Computed values

r2SCAN+U predicts that hexagonal FeF3 in P6_3/mmc has a density of 2.89 g/cm³. When FeF3 (hexagonal) is measured, the density is 3.52 g/cm³. r2SCAN+U+rVV10 gives MnBrCl in Pmn21 a density of 3.92 g/cm³ and an energy above competing phases of 31 meV/atom. r2SCAN+U gives trigonal FeCdF6 in P-31c a density of 4.37 g/cm³ and an energy above competing phases of 17 meV/atom. DFT-PBE predicts that orthorhombic FeTbSi2 in Cmcm (no spin) has a density of 6.76 g/cm³ and a states at Fermi level of 0.97 per eV per atom. r2SCAN+rVV10 gives AgHgPd2Te2 in P4mm a density of 10.12 g/cm³, an energy above competing phases of 113 meV/atom, a cohesive energy of 3.13 eV/atom and a states at Fermi level of 0.38 per eV per atom. r2SCAN+D4 gives triclinic S4F5N3 in P1 a density of 2.25 g/cm³. vdW-DF3-opt2 predicts that Ca2ReAlP2 in Ibam has a density of 5.39 g/cm³ and a states at Fermi level of 0.786 per eV per atom. DFT-PBE gives tetragonal Sn3PdSr in I4mm a density of 6.76 g/cm³, an energy above competing phases of -31 meV/atom, a cohesive energy of 3.53 eV/atom and a states at Fermi level of 0.39 per eV per atom. DFT (r2SCAN) predicts that monoclinic FeAgLiF6 in C2/c has a density of 4.35 g/cm³, an energy above competing phases of 5 meV/atom and a cohesive energy of 3.91 eV/atom. DFT-PBE predicts that Cs2PbCdF6 in Fm-3m has a density of 5.50 g/cm³, an energy above competing phases of -2 meV/atom and a cohesive energy of 3.69 eV/atom. DFT (r2SCAN) predicts that tetragonal CrMo2B2 in P4/mbm has a density of 8.36 g/cm³, an energy above competing phases of -8 meV/atom, a cohesive energy of 5.85 eV/atom and a states at Fermi level of 0.49 per eV per atom. DFT-PBE gives Cs5Ag2F8 in Immm a density of 3.98 g/cm³, an energy above competing phases of 47 meV/atom and a cohesive energy of 3.32 eV/atom. r2SCAN+U gives BaNi3O4 in C2/c a density of 6.19 g/cm³ and an energy above competing phases of 192 meV/atom. r2SCAN+rVV10 predicts that triclinic Fe4Br2Cl13 in P-1 has a density of 2.97 g/cm³, an energy above competing phases of 66 meV/atom and a cohesive energy of 3.01 eV/atom. DFT (r2SCAN) gives orthorhombic KGeH3 in Pnma a density of 2.30 g/cm³, an energy above competing phases of -31 meV/atom and a cohesive energy of 2.53 eV/atom. DFT (r2SCAN) predicts that orthorhombic Zn3Tm in Pnma has a density of 8.74 g/cm³, an energy above competing phases of -10 meV/atom and a states at Fermi level of 0.38 per eV per atom. DFT (r2SCAN) gives CuCo3PtCrS8 in Cm a density of 5.43 g/cm³, an energy above competing phases of 21 meV/atom and a cohesive energy of 4.24 eV/atom. DFT-PBE predicts that orthorhombic Ga2NiNd in Cmmm has a density of 7.37 g/cm³, an energy above competing phases of -28 meV/atom and a states at Fermi level of 0.62 per eV per atom. r2SCAN+rVV10 gives tetragonal Pb2KI5 in I4/mcm a density of 5.96 g/cm³, an energy above competing phases of 8 meV/atom and a cohesive energy of 2.77 eV/atom. r2SCAN+rVV10 gives monoclinic Ru8K5P9 in C2/m a density of 4.71 g/cm³, an energy above competing phases of 21 meV/atom, a cohesive energy of 4.77 eV/atom and a states at Fermi level of 0.36 per eV per atom. DFT (r2SCAN) gives L12 Fe3Al in Pm-3m a density of 6.68 g/cm³, a cohesive energy of 4.57 eV/atom and a states at Fermi level of 0.38 per eV per atom. Measurements on Fe3Al (Fm-3m) find a density of 6.72 g/cm³. r2SCAN+U+rVV10 predicts that ZnMnWBr7 in C2221 has a density of 4.94 g/cm³. DFT (r2SCAN) predicts that hexagonal Sn3NiZr2Hf3 in P6_3/mcm has a density of 10.16 g/cm³, an energy above competing phases of 40 meV/atom, a cohesive energy of 5.51 eV/atom and a states at Fermi level of 0.81 per eV per atom. DFT (r2SCAN) gives rhombohedral Os3ReLaAs12 in R-3 a density of 9.33 g/cm³, an energy above competing phases of 27 meV/atom, a cohesive energy of 4.51 eV/atom and a states at Fermi level of 0.36 per eV per atom. r2SCAN+rVV10 gives tetragonal UOS in P4/nmm a density of 9.61 g/cm³. Experiment gives it a density of 9.644 g/cm³ (tetragonal). r2SCAN+rVV10 gives rhombohedral Ga3BaTe4 in R-3m a density of 4.88 g/cm³, an energy above competing phases of 59 meV/atom and a cohesive energy of 3.45 eV/atom. optB86b-vdW predicts that hexagonal TaI5 in P6_3/mmc has a density of 4.82 g/cm³ and an energy above competing phases of 92 meV/atom. As measured, TaI5 (hexagonal) has a density of 5.8 g/cm³ (298 K). DFT-PBE gives tetragonal Cs2Te in P4/nmm a density of 3.90 g/cm³, an energy above competing phases of 48 meV/atom and a cohesive energy of 2.28 eV/atom. Experimentally, Cs2Te (Pnma) has a density of 4.3 g/cm³ (pycnometric). r2SCAN+rVV10 predicts that monoclinic Bi2O3 in C2/m has a density of 8.59 g/cm³ and a cohesive energy of 4.02 eV/atom. Experiment gives Bi2O3 (P21/c) a cohesive energy of 1735.6 kJ/mol (298 K, standard enthalpy of atomisation). Experiment gives Bi2O3 (α, P21/c) a density of 9.4 g/cm³ (X-ray density). DFT (r2SCAN) gives orthorhombic NaBF4 in Pmn2_1 a density of 2.58 g/cm³ and a cohesive energy of 4.97 eV/atom. In the lab, NaBF4 (orthorhombic, Cmcm) shows a density of 2.47 g/cm³. r2SCAN+U+rVV10 predicts that trigonal IrFeCl6 in P-31c has a density of 4.28 g/cm³ and an energy above competing phases of -5 meV/atom. DFT (r2SCAN) predicts that W2RuB in Cmcm has a density of 15.71 g/cm³, an energy above competing phases of 97 meV/atom, a cohesive energy of 7.22 eV/atom and a states at Fermi level of 0.53 per eV per atom.